| Compound | Space group | System | Functional | Unpaired electrons (charge +1) | Unpaired electrons (charge 0) | Unpaired electrons (charge -1) |
|---|---|---|---|---|---|---|
| monoclinic HfGe2O6 | C2/c | aluminum-on-hafnium substitution | r2SCAN with HSE06 band edges | 0.00 | 1 | 0.00 |